At the r2SCAN level, Hf1 P2 in P4/nmm shows an ε″ (interband, 0.5 eV) of 32, an ε″ (interband, 0.75 eV) of 21, an ε″ (interband, 1 eV) of 14, an ε″ (interband, 1.25 eV) of 9.8, an ε″ (interband, 1.5 eV) of 10 and an ε″ (interband, 2 eV) of 24.